First-principles data

Q: What does HSE06 give for monoclinic ordered ZrS0.5Se1.5 [#12]?
A: The theoretical smallest direct gap is 1.109 eV.

Q: What does HSEsol give for Hg4Se3S [Amm2] (at 4 GPa)?
A: The theoretical smallest direct gap is 0.203 eV.

Q: What does r2SCANh+SOC give for Sr4Ta2O9 [P63/m] (on the lattice of Ca4Ta2O9)?
A: The theoretical smallest direct gap is 5.918 eV.

Task: estimate the r2SCAN+D3(BJ) result for triclinic NOS2 [#2] (at a pressure of 6 GPa).
Answer: theoretical smallest direct gap 2.174 eV

Q: What does PBEsol+D3(BJ) give for tetragonal GeO4Zn2 [#121]?
A: The theoretical smallest direct gap is 2.071 eV.
As measured, GeO4Zn2 (willemite, R-3) has a band gap of 4.6 eV.

Q: What does TASK give for AgRhSe2 [R3m]?
A: The theoretical smallest direct gap is 0.510 eV.

Q: What does mBEEF give for rhombohedral AsIn6NP4 [#146] (-2% (0001) biaxial strain)?
A: The theoretical smallest direct gap is 0.161 eV.

Q: What does HSEsol give for zinc-blende Si0.5Ge0.5 ([110] axis strained uniaxially by +1%)?
A: The theoretical smallest direct gap is 2.396 eV.